Simulation summary

## PtPdRhHf [#47]
DFT (r2SCAN) results
electronic density of states N(EF) with SO coupling: 0.84 per eV per atom

## Zr6RhPt [R-3]
DFT (r2SCAN) results
electronic density of states N(EF) with SO coupling: 1.11 per eV per atom
atomization energy per atom with SOC: 5.96 eV per atom